With r2SCAN+rVV10, we obtain for Pb2InTe2Br (P21/m) a cell volume per atom of 33 Å³/atom.
Calculations on the (010) surface of M'-LuTaO4 (P2/c) with r2SCAN meta-GGA yield a γ_surf of 0.8 J m-2.